The etch step (*N)2(*NH)Si(OCH3) + HCl(g) → (*N)2(*NH)SiCl + CH3OH(g) (HCl replacing OCH3) on β-Si3N4(0001) with 6.0 NH2 and 6.0 NH per nm² (1.50 nm² cell) was studied in HSE06-D3(BJ)//r2SCAN+rVV10, where its theoretical electronic band gap of the thin slab prior to the step, with surface states included equals 4.23 eV, its energy of the highest occupied state of the initial slab, referenced to vacuum equals -4.88 eV, its vacuum-aligned LUMO level of the starting slab equals -0.65 eV, its theoretical thin-slab band gap including surface states after the reaction step and removal of any gaseous product equals 4.36 eV, its vacuum-aligned highest occupied level of the product slab, free of gaseous products equals -5.13 eV and its slab LUMO energy vs. vacuum after reaction, with any gas-phase product removed equals -0.77 eV. The etch step (*O)3Si(CH3) + OH(g) → (*O)3Si(CH2•) + H2O(g) (OH• taking H) on OH-terminated SiO2(101) (α-cristobalite, single silanols, 4.9 OH nm⁻²) (1.63 nm² cell) was studied in HSE06-D3(BJ)//r2SCAN+rVV10, where its theoretical electronic band gap of the thin slab prior to the step, with surface states included equals 7.57 eV, its energy of the highest occupied state of the initial slab, referenced to vacuum equals -8.83 eV, its vacuum-aligned LUMO level of the starting slab equals -1.27 eV, its theoretical band gap of the thin slab at the transition state, including surface states equals 3.96 eV, its theoretical thin-slab band gap including surface states after the reaction step and removal of any gaseous product equals 4.03 eV and its vacuum-aligned highest occupied level of the product slab, free of gaseous products equals -6.94 eV. Within HSE06-D3(BJ)//r2SCAN+rVV10, the etch step (*Si)SiI3 → *SiI + SiI2(g) (SiI2 leaving; once the site has reacted with 2 HI) on H-terminated Si(100)-(2×1) (one H per dimer atom) (1.18 nm² cell) (remark: its k-points omit Γ, so the gap may be too wide; may include the relief of strain in an etched pit) is found to have a theoretical thin-slab band gap including surface states after the reaction step and removal of any gaseous product of 2.27 eV, a vacuum-aligned highest occupied level of the product slab, free of gaseous products of -5.66 eV and a slab LUMO energy vs. vacuum after reaction, with any gas-phase product removed of -3.38 eV.